DFT results

displacement of one H₂O from [Ru(CH₃N₅)(OH)(H₂O)₄]²⁺(aq) by CH₂N₅⁻(aq) to form [Ru(CH₃N₅)₂(OH)₂(H₂O)₂]⁺(aq), ligand, in any protonation state: 5-aminotetrazolate | ωB97M-V/SMD//B3LYP-D4 with 12 explicit outer waters (remark: this method missed its lab check; the method's mean absolute error on like measurements is 1.8 log units) | lg K for complex formation at 25 °C: 7.1 | standard Gibbs free energy change for the reaction at 25 °C: -40.3 kJ/mol
[In(H₂O)₆]³⁺ + C₇H₅O₂⁻ ⇌ [In(C₇H₅O₂)(H₂O)₅]²⁺ + H₂O in water, ligand, in any protonation state: benzoate | r2SCAN-D4/SMD//B3LYP-D4 with no outer waters (remark: the same calculation in ωB97M-V/SMD missed its lab check; the method's mean absolute error on like measurements is 8.8 log units) | lg K for complex formation at 25 °C: 13.1
ligand exchange in water (C₂H₈N₂ + [Au(H₂O)₄]³⁺ ⇌ [Au(C₂H₈N₂)(H₂O)₂]³⁺ + 2 H₂O), ligand, in any protonation state: ethylenediamine | PBE0-D3(BJ)/SMD//B3LYP-D4 with 12 explicit outer waters (remark: the same calculation in ωB97M-V/SMD missed its lab check; the method's mean absolute error on like measurements is 2.2 log units; a structure keeps a stray imaginary mode) | lg K for complex formation at 25 °C: 30.8
the aqueous equilibrium [SnF3(H2O)3]⁺ + F⁻ ⇌ [SnF4(H2O)2] + H2O | PBE0-D3(BJ)/SMD//B3LYP-D4 with no outer waters (remark: the same calculation in ωB97M-V/SMD missed its lab check; the method's mean absolute error on like measurements is 8.8 log units) | lg K for complex formation at 25 °C: 24.5
aqueous equilibrium [Ce(H2O)9]⁴⁺ + C2O4²⁻ ⇌ [Ce(C2O4)(H2O)6]²⁺ + 3 H2O, ligand, in any protonation state: oxalate | ωB97M-V/SMD//B3LYP-D4 with 12 explicit outer waters (remark: this method missed its lab check; the method's mean absolute error on like measurements is 1.8 log units) | lg K for complex formation at 25 °C: 12.6 | standard Gibbs free energy change for the reaction at 25 °C: -72.1 kJ/mol
aqueous complexation of [Ga(H₂O)₆]³⁺ with the dianion C₄H₂O₄²⁻ yielding [Ga(C₄H₂O₄)(H₂O)₄]⁺ plus 2 H₂O, ligand, in any protonation state: maleate | ωB97M-V/C-PCM//B3LYP-D4 with no outer waters (remark: the same calculation in ωB97M-V/SMD missed its lab check) | lg K for complex formation at 25 °C: 35.2
[Al(H₂O)₆]3+ + C₆H₄NO₂- = [Al(C₆H₄NO₂)(H₂O)₄]2+ + 2 H₂O (aqueous), ligand, in any protonation state: picolinate | ωB97M-V/C-PCM//B3LYP-D4 with no outer waters (remark: the same calculation in ωB97M-V/SMD missed its lab check) | lg K for complex formation at 25 °C: 25.1
[Co(HO₂)(H₂O)₅]⁺(aq) + HO₂⁻(aq) ⇌ [Co(HO₂)₂(H₂O)₃](aq) + 2 H₂O, ligand, in any protonation state: peroxide | PBE0-D3(BJ)/SMD//B3LYP-D4 with no outer waters (remark: the same calculation in ωB97M-V/SMD missed its lab check; the method's mean absolute error on like measurements is 8.8 log units) | lg K for complex formation at 25 °C: 11.5
the aqueous equilibrium [Ni(H2O)6]²⁺ + C4H4O4²⁻ ⇌ [Ni(C4H4O4)(H2O)5] + H2O, ligand, in any protonation state: succinate | PBE0-D3(BJ)/SMD//B3LYP-D4 with no outer waters (remark: the same calculation in ωB97M-V/SMD missed its lab check; the method's mean absolute error on like measurements is 8.8 log units) | lg K for complex formation at 25 °C: 14.2
I⁻ binding to [Fe(H₂O)₆]³⁺ in water to give [FeI(H₂O)₅]²⁺ and H₂O | PBE0-D3(BJ)/SMD//B3LYP-D4 with 12 explicit outer waters (remark: the same calculation in ωB97M-V/SMD missed its lab check; the method's mean absolute error on like measurements is 2.2 log units) | lg K for complex formation at 25 °C: -1.6
formation of the neutral complex [Cu(SO₃)(H₂O)₃] from [Cu(H₂O)₆]²⁺ and SO₃²⁻ with release of 3 H₂O in aqueous solution, ligand, in any protonation state: sulfite | ωB97M-V/SMD//B3LYP-D4 with no outer waters (remark: this method missed its lab check; the method's mean absolute error on like measurements is 8.1 log units) | lg K for complex formation at 25 °C: 20.8 | standard Gibbs free energy change for the reaction at 25 °C: -118.6 kJ/mol
the aqueous equilibrium [Zn(H2O)6]²⁺ + CH4N2O ⇌ [Zn(CH4N2O)(H2O)5]²⁺ + H2O, ligand, in any protonation state: urea | ωB97M-V/SMD//B3LYP-D4 with no outer waters (remark: this method missed its lab check; the method's mean absolute error on like measurements is 8.1 log units) | lg K for complex formation at 25 °C: 0.4 | standard Gibbs free energy change for the reaction at 25 °C: -2.5 kJ/mol
Cl⁻ binding to [In(H₂O)₆]³⁺ in water to give [InCl(H₂O)₅]²⁺ and H₂O | ωB97M-V/C-PCM//B3LYP-D4 with no outer waters (remark: the same calculation in ωB97M-V/SMD missed its lab check) | lg K for complex formation at 25 °C: 16.6
aqueous equilibrium [ZnF3(H2O)2]⁻ + F⁻ ⇌ [ZnF4]²⁻ + 2 H2O | r2SCAN-D4/SMD//B3LYP-D4 with 12 explicit outer waters (remark: the same calculation in ωB97M-V/SMD missed its lab check; the method's mean absolute error on like measurements is 1.9 log units) | lg K for complex formation at 25 °C: -4.4
reaction of [Ru(NH₃)(H₂O)₅]²⁺ with NH₃ in water to give [Ru(NH₃)₂(H₂O)₄]²⁺ and H₂O | ωB97M-V/SMD//B3LYP-D4 with 12 explicit outer waters (remark: this method missed its lab check; the method's mean absolute error on like measurements is 1.8 log units) | lg K for complex formation at 25 °C: 8.6 | standard Gibbs free energy change for the reaction at 25 °C: -49.0 kJ/mol
ligand exchange [Pb(H₂O)₆]²⁺ + NO₃⁻ ⇄ [Pb(NO₃)(H₂O)₄]⁺ + 2 H₂O in aqueous medium, ligand, in any protonation state: nitrate | ωB97M-V/SMD//B3LYP-D4 with 12 explicit outer waters (remark: this method missed its lab check; the method's mean absolute error on like measurements is 1.8 log units) | lg K for complex formation at 25 °C: 0.7 | standard Gibbs free energy change for the reaction at 25 °C: -3.8 kJ/mol
the aqueous equilibrium [Zn(H2O)6]²⁺ + C2H2N3⁻ ⇌ [Zn(C2H2N3)(H2O)5]⁺ + H2O, ligand, in any protonation state: 1,2,3-triazole | r2SCAN-D4/SMD//B3LYP-D4 with no outer waters (remark: the same calculation in ωB97M-V/SMD missed its lab check; the method's mean absolute error on like measurements is 8.8 log units) | lg K for complex formation at 25 °C: 9.4
reaction of [Pt(NH₃)₂(H₂O)₂]²⁺ with NH₃ in water to give [Pt(NH₃)₃(H₂O)]²⁺ and H₂O | PBE0-D3(BJ)/SMD//B3LYP-D4 with no outer waters (remark: the same calculation in ωB97M-V/SMD missed its lab check; the method's mean absolute error on like measurements is 8.8 log units) | lg K for complex formation at 25 °C: 14.6
aqueous-phase ligand exchange equilibrium [Ga(H₂O)₆]³⁺ + NH₂OH ⇄ [Ga(NH₂OH)(H₂O)₅]³⁺ + H₂O, ligand, in any protonation state: hydroxylamine | r2SCAN-D4/SMD//B3LYP-D4 with no outer waters (remark: the same calculation in ωB97M-V/SMD missed its lab check; the method's mean absolute error on like measurements is 8.8 log units) | lg K for complex formation at 25 °C: 6.4
reaction of [Cu(H₂O)₆]²⁺ with CH₄N₂S in water to give [Cu(CH₄N₂S)(H₂O)₅]²⁺ and H₂O, ligand, in any protonation state: thiourea | ωB97M-V/SMD//B3LYP-D4 with no outer waters (remark: this method missed its lab check; the method's mean absolute error on like measurements is 8.1 log units; a structure keeps a stray imaginary mode) | lg K for complex formation at 25 °C: 2.6 | standard Gibbs free energy change for the reaction at 25 °C: -14.7 kJ/mol
ligand substitution reaction of [Fe(H₂O)₆]²⁺ with C₆H₅O₇³⁻ that produces [Fe(C₆H₅O₇)(H₂O)₃]⁻ and 3 H₂O in aqueous medium, ligand, in any protonation state: citrate | LC-ωPBE-D3(BJ)/SMD//B3LYP-D4 with no outer waters (remark: the same calculation in ωB97M-V/SMD missed its lab check; the method's mean absolute error on like measurements is 8.8 log units) | lg K for complex formation at 25 °C: 21.0
the aqueous equilibrium [MoF2(H2O)4]⁺ + F⁻ ⇌ [MoF3(H2O)3] + H2O | r2SCAN-D4/SMD//B3LYP-D4 with no outer waters (remark: the same calculation in ωB97M-V/SMD missed its lab check; the method's mean absolute error on like measurements is 8.8 log units) | lg K for complex formation at 25 °C: 16.8
the aqueous equilibrium [Ru(H2O)6]³⁺ + SO4²⁻ ⇌ [Ru(SO4)(H2O)5]⁺ + H2O, ligand, in any protonation state: sulfate | ωB97M-V/SMD//B3LYP-D4 with no outer waters (remark: this method missed its lab check; the method's mean absolute error on like measurements is 8.1 log units) | lg K for complex formation at 25 °C: 20.3 | standard Gibbs free energy change for the reaction at 25 °C: -116.0 kJ/mol
the aqueous equilibrium [In(H2O)6]³⁺ + N2H4 ⇌ [In(N2H5)(OH)(H2O)4]³⁺ + H2O, ligand, in any protonation state: hydrazine | ωB97M-V/C-PCM//B3LYP-D4 with no outer waters (remark: the same calculation in ωB97M-V/SMD missed its lab check) | lg K for complex formation at 25 °C: 9.1